{"compound": "Mo1 N6 W5", "space_group": "No. 187", "method": "DFT-PBE", "density of states within about 0.4 eV of the Fermi level [states/eV per atom]": 0.527}
{"compound": "ordered Hf₀.₅Ti₀.₅O", "space_group": "No. 174", "method": "DFT-PBE", "density of states within about 0.4 eV of the Fermi level [states/eV per atom]": 0.168}
{"compound": "Ge1 Mo1 Si1", "space_group": "No. 99", "method": "DFT-PBEsol", "density of states within about 0.4 eV of the Fermi level [states/eV per atom]": 0.170}
{"compound": "Ru1 S8 Ta4", "space_group": "No. 164", "system": "biaxially strained by +1.5% in the (0001) plane", "method": "PBE+D3(BJ)", "density of states within about 0.4 eV of the Fermi level [states/eV per atom]": 0.479, "energy relative to the unstrained cell [meV/atom]": 6.405, "mean in-plane stress, positive in tension [GPa]": 4.111}
{"compound": "HfMo5CN5", "space_group": "P3m1", "system": "-3% biaxial strain in the (11-20) plane", "method": "DFT-PBEsol", "density of states within about 0.4 eV of the Fermi level [states/eV per atom]": 0.385, "energy relative to the unstrained cell [meV/atom]": 44.61, "mean in-plane stress, positive in tension [GPa]": -24.02}
{"compound": "Cd2PbO4", "space_group": "Pbam", "method": "TPSS", "density of states within about 0.4 eV of the Fermi level [states/eV per atom]": 0.028}
{"compound": "C3 Ge3 Pb2 Si4", "space_group": "No. 156", "system": "at the lattice parameters of Sn₂Si₄C₃Ge₃", "method": "optB88-vdW", "density of states within about 0.4 eV of the Fermi level [states/eV per atom]": 0.247}
{"compound": "Fe2 Mn1 Ni3", "space_group": "No. 51", "method": "DFT-PBE", "density of states within about 0.4 eV of the Fermi level [states/eV per atom]": 1.026, "spin polarisation near the Fermi level [%]": -12.09, "largest spin moment on one atom [μB]": 2.653}
{"compound": "TaWTi6C8", "space_group": "P2/m", "system": "-2.25% uniaxial strain along [010]", "method": "LAK", "density of states within about 0.4 eV of the Fermi level [states/eV per atom]": 0.225}
{"compound": "Co1 Ir1 Ru1", "space_group": "No. 156", "system": "biaxially strained by -2.25% in the (0001) plane", "method": "vdW-DF-C09", "density of states within about 0.4 eV of the Fermi level [states/eV per atom]": 1.189, "largest spin moment on one atom [μB]": 1.073}
{"compound": "Mo3 P1", "space_group": "No. 121", "system": "-2.25% [001] uniaxial strain, lateral dimensions fixed", "method": "DFT-PBE", "density of states within about 0.4 eV of the Fermi level [states/eV per atom]": 0.652}
{"compound": "Co1 Hg2 Mg1 O4", "space_group": "No. 8", "system": "at the lattice parameters of MgCd₂CoO₄", "method": "optB88-vdW", "density of states within about 0.4 eV of the Fermi level [states/eV per atom]": 0.403, "largest spin moment on one atom [μB]": 2.332}